First-principles data

Within r²SCAN, a 2D sheet of HfSeTe (bilayer, parallel stacking, Te over Hf) is found to have a theoretical band gap of 0.0 eV.
Within PBEsol+D3(BJ), a 2D sheet of Al2CuS4 (remark: doubtful) is found to have a work function of 6.6 eV.
Within GGA-PBEsol, rhombohedral TlYbSSe [R3m] is found to have a volume of 25 Å³/atom.
trigonal GaAlSb2 [P3m1] (1/1 superlattice) was studied in WC, where its volume equals 29 Å³/atom.
Within PBE+D3(BJ), a 2D sheet of SnSSe (180°-twisted bilayer, Se-on-Sn stacking) is found to have a binding energy of the two layers of 0.317 J/m².
CoNiTa4 [P4/nmm] (2 + 2 superlattice) was studied in GGA-PBE (remark: doubtful: it includes the strain energy of another functional's geometry), where its formation energy equals 0.3 eV/atom.
CaBrCl [P21212] (2 + 2 superlattice) was studied in GGA-PBEsol (remark: doubtful), where its hole mass (harmonic mean over directions) equals 1.157 m_e.
As measured, FeTe (P4/nmm) has an ordered moment of 2.3 μB (for Fe, approximate). Within r²SCAN, hexagonal ferrous telluride [P6_3/mmc] is found to have a density of states within about 0.4 eV of the Fermi level of 0.799 states/eV per atom, a spin polarisation near the Fermi level of -38.64 % and a largest spin moment on one atom of 2.259 μB.
Within r²SCAN, monoclinic Th2P2SeS [P2_1/m] (2/2 superlattice) is found to have a mean distance from S to its 5 nearest neighbours of 2.986 Å and a mean distance from Se to its 5 nearest neighbours of 3.081 Å.
Within MACE-MPA-0 (machine-learned potential), orthorhombic Co2NiMnY2 [Pmma] (1/1 superlattice) is found to have a formation energy of -0.2 eV/atom.
Within HSE, a 2D sheet of MoSeTe (two stacked monolayers, same orientation, selenium over hollow sites) (remark: doubtful) is found to have an electron affinity of 3.3 eV.
trigonal Al2AsP [P3m1] (1/1 superlattice) was studied in GGA-PBE (remark: doubtful), where its mean electron effective mass equals 0.33 m_e.
Within MACE-MPA-0 (machine-learned potential), trigonal YLaBr3Cl3 [P3] (2/2 superlattice) is found to have a shear modulus (Hill average) of 8.32 GPa and a Young's modulus (Hill average) of 21.74 GPa.
Within PBE+D3(BJ), a 2D sheet of GaInSeTe (bilayer, parallel stacking, Se over Te) (remark: doubtful) is found to have an electron affinity of 4.5 eV.
A 2D sheet of Al2SeS (two stacked monolayers, same orientation, selenium over hollow sites) was studied in PW91 (remark: doubtful), where its ionization energy equals 5.9 eV.
Within GGA-PBE, orthorhombic PtK2SeS [Pmmn] (2/2 superlattice) is found to have a formation energy of -0.9 eV/atom.